Computed values

[DFT-PBEsol] grain boundary diffusion of C along the Σ5 (310)[001] symmetric tilt grain boundary in fcc Au (remark: the same calculation in r2SCAN missed its lab check): energy of the segregated solute minus that at its most stable site in bulk Au = -1.01 eV